First-principles data

[PET-OMat-S (machine-learned potential)] Ta-W-Mo compound Ta3W2Mo in P2/m: volume = 17.0 A^3/atom